{"formula": "double perovskite Ba2ScNbO6", "xc": "TPSSh", "calculated smallest direct gap [eV]": 3.761}
{"formula": "ordered Sn0.25Si0.75", "sg": "P3m1, #156", "case": "ε = -3% along [0001], all other strain components zero", "xc": "r2SCAN", "mean nearest-neighbor separation [Å]": 2.393, "shortest Si–neighbor distance in the first coordination shell [Å]": 2.322, "longest Si–X distance (X = first-shell neighbor) [Å]": 2.551}
{"formula": "HfAuAl", "sg": "P6_3/mmc, #194", "xc": "SevenNet-l3i5 (machine-learned potential)", "min. optical phonon freq. at Γ (imag. as negative) [cm-1]": -59.87}
{"formula": "CaMgRh2N2", "sg": "Fmmm, #69", "xc": "TPSS", "average DOS within approximately ±0.4 eV of the Fermi level [states/eV per atom]": 0.409}